| crystal | space group | system | method | remark | result |
|---|---|---|---|---|---|
| Rb2FeF5 | P4/mmm | - | PET-OMat-S (machine-learned potential) | - | Hill shear modulus 11.11 GPa; Hill-averaged Young's modulus 28.51 GPa; Poisson's ratio (Hill) 0.283; longitudinal sound velocity v_l (polycrystalline) 3.335 km s⁻¹; transverse sound velocity v_t of the polycrystalline aggregate 1.836 km s⁻¹; Debye temperature derived from elastic moduli 223.5 K |
| tetragonal Ta4RhNi | #97 | - | MACE-MPA-0 (machine-learned potential) | - | Hill shear modulus 60.42 GPa; Hill-averaged Young's modulus 167.6 GPa; C11 344.6 GPa; C12 239.7 GPa; C13 176.9 GPa; C33 355.7 GPa |
| orthorhombic V3FeN | #63 | - | MACE-MPA-0 (machine-learned potential) | - | Hill shear modulus 63.68 GPa; Hill-averaged Young's modulus 170.3 GPa; Poisson's ratio (Hill) 0.337; longitudinal sound velocity v_l (polycrystalline) 6.189 km s⁻¹; transverse sound velocity v_t of the polycrystalline aggregate 3.067 km s⁻¹; Debye temperature derived from elastic moduli 461.9 K |
| triclinic AlSF | #2 | - | optPBE-vdW | - | Hill shear modulus 15.39 GPa; Hill-averaged Young's modulus 38.86 GPa; Poisson's ratio (Hill) 0.263 |
| hexagonal ordered W0.5Mo0.5S2 | #187 | - | GFN1-xTB (tight binding) | doubtful: it relaxed to a cell whose proportions differ from the given one's by over 8% | Hill shear modulus 31.01 GPa; Hill-averaged Young's modulus 79.25 GPa; C11 177.5 GPa; C12 40.66 GPa; C13 13.66 GPa |
| Cs2RuF6 | P-3m1 | - | SevenNet-l3i5 (machine-learned potential) | - | Hill shear modulus 8.04 GPa; Hill-averaged Young's modulus 21.32 GPa; C11 39.21 GPa; C12 17.34 GPa; C13 13.14 GPa; C33 24.82 GPa |
| hexagonal MoPt3 | #194 | - | MACE-MPA-0 (machine-learned potential) | - | Hill shear modulus 108.6 GPa; Hill-averaged Young's modulus 287.0 GPa; ΔE (vs. Pmmn phase) 46.62 meV/atom; Poisson's ratio (Hill) 0.322; longitudinal sound velocity v_l (polycrystalline) 4.723 km s⁻¹; transverse sound velocity v_t of the polycrystalline aggregate 2.419 km s⁻¹ |
| rhombohedral CdBe2S2Se | #160 | - | PET-OMAD-S (machine-learned potential) | - | Hill shear modulus 31.37 GPa; Hill-averaged Young's modulus 81.76 GPa; C11 100.1 GPa; C12 43.78 GPa; C13 44.33 GPa; C33 176.6 GPa |
| Li2ZnSi | F-43m | - | PET-OMAD-S (machine-learned potential) | - | Hill shear modulus 40.05 GPa; Hill-averaged Young's modulus 97.93 GPa; C11 86.70 GPa; C12 44.87 GPa; C44 61.78 GPa; Poisson's ratio (Hill) 0.223 |
| orthorhombic MnAuNiAl | #47 | - | PET-OMat-S (machine-learned potential) | not the ground state | Hill shear modulus 49.18 GPa; Hill-averaged Young's modulus 129.1 GPa; Poisson's ratio (Hill) 0.312; longitudinal sound velocity v_l (polycrystalline) 4.234 km s⁻¹; transverse sound velocity v_t of the polycrystalline aggregate 2.213 km s⁻¹; Debye temperature derived from elastic moduli 306.1 K |
| HfCo3Si4 | Pm | - | PET-OMat-S (machine-learned potential) | doubtful: it relaxed to a cell whose proportions differ from the given one's by over 8% | Hill shear modulus 52.38 GPa; Hill-averaged Young's modulus 141.6 GPa; Poisson's ratio (Hill) 0.352; longitudinal sound velocity v_l (polycrystalline) 5.656 km s⁻¹; transverse sound velocity v_t of the polycrystalline aggregate 2.705 km s⁻¹; Debye temperature derived from elastic moduli 379.8 K |
| tetragonal LiAuAl2Se4 | #121 | - | PBEsol | - | Hill shear modulus 17.04 GPa; Hill-averaged Young's modulus 46.18 GPa; C11 69.02 GPa; C12 49.60 GPa; C13 42.64 GPa |
| monoclinic SrMg2Ti2O7 | #8 | Cm order with 50% unlike pairs | rigid-ion Morse (force field) | - | Hill shear modulus 57.60 GPa; Hill-averaged Young's modulus 149.9 GPa; ω_max(Γ) of the simulation cell 848.4 1/cm; Poisson's ratio (Hill) 0.301; longitudinal sound velocity v_l (polycrystalline) 7.054 km s⁻¹; transverse sound velocity v_t of the polycrystalline aggregate 3.764 km s⁻¹ |
| rhombohedral Cd2In3MnS8 | #166 | - | SevenNet-l3i5 (machine-learned potential) | - | Hill shear modulus 15.65 GPa; Hill-averaged Young's modulus 43.33 GPa; C11 97.18 GPa; C12 51.08 GPa; C13 42.56 GPa; C33 94.70 GPa |
| tetragonal NiPtCo6 | #129 | - | EAM (force field) | - | Hill shear modulus 59.15 GPa; Hill-averaged Young's modulus 160.2 GPa; C11 223.0 GPa; C12 161.4 GPa; C13 164.9 GPa; C33 220.5 GPa |
| orthorhombic CdH2F4 | #70 | - | PBEsol | - | Hill shear modulus 21.96 GPa; Hill-averaged Young's modulus 59.69 GPa; Poisson's ratio (Hill) 0.359; longitudinal sound velocity v_l (polycrystalline) 4.783 km s⁻¹; transverse sound velocity v_t of the polycrystalline aggregate 2.241 km s⁻¹ |
| orthorhombic TaTiMo5Pd | #71 | - | PET-OMat-S (machine-learned potential) | - | Hill shear modulus 68.99 GPa; Hill-averaged Young's modulus 186.6 GPa; Poisson's ratio (Hill) 0.352; longitudinal sound velocity v_l (polycrystalline) 5.342 km s⁻¹; transverse sound velocity v_t of the polycrystalline aggregate 2.553 km s⁻¹; Debye temperature derived from elastic moduli 339.4 K |
| orthorhombic Sr3Cu2O5 | #71 | - | MACE-MPA-0 (machine-learned potential) | - | Hill shear modulus 57.18 GPa; Hill-averaged Young's modulus 144.6 GPa; Poisson's ratio (Hill) 0.265; longitudinal sound velocity v_l (polycrystalline) 5.741 km s⁻¹; transverse sound velocity v_t of the polycrystalline aggregate 3.248 km s⁻¹; Debye temperature derived from elastic moduli 442.1 K |
| rhombohedral LiScZr2O6 | #146 | - | PBEsol | - | Hill shear modulus 72.95 GPa; Hill-averaged Young's modulus 185.4 GPa; C11 247.3 GPa; C12 105.7 GPa; C13 78.36 GPa |
| tetragonal LaSr3Pd | #107 | - | PET-MAD-S 1.6 (machine-learned potential) | - | Hill shear modulus 10.38 GPa; Hill-averaged Young's modulus 26.27 GPa; C11 40.69 GPa; C12 8.53 GPa; C13 10.66 GPa; C33 28.32 GPa |
| hexagonal TlCuSe | #194 | - | r2SCAN | - | Hill shear modulus 20.93 GPa; Hill-averaged Young's modulus 54.80 GPa; C11 100.5 GPa; C12 52.50 GPa; C13 25.98 GPa; C33 54.43 GPa |
| monoclinic In5P2As2Sb | #5 | - | MACE-MPA-0 (machine-learned potential) | - | Hill shear modulus 22.14 GPa; Hill-averaged Young's modulus 58.53 GPa; Poisson's ratio (Hill) 0.322; empirically predicted hardness H_V 3.344 GPa; longitudinal sound velocity v_l (polycrystalline) 4.051 km s⁻¹; transverse sound velocity v_t of the polycrystalline aggregate 2.077 km s⁻¹ |
| tetragonal TiMo2Cu | #99 | - | PET-OMat-S (machine-learned potential) | - | Hill shear modulus 72.35 GPa; Hill-averaged Young's modulus 191.0 GPa; C11 289.4 GPa; C12 131.2 GPa; C13 130.2 GPa; C33 235.5 GPa |
| monoclinic In3GaAl2N6 | #8 | - | PET-MAD-S 1.6 (machine-learned potential) | - | Hill shear modulus 83.95 GPa; Hill-averaged Young's modulus 215.7 GPa; ω_max(Γ) of the simulation cell 719.2 1/cm; energy per atom referenced to the Pm-ordered phase with 50% unlike pairs 0.266 meV/atom; Poisson's ratio (Hill) 0.285; empirically predicted hardness H_V 12.68 GPa |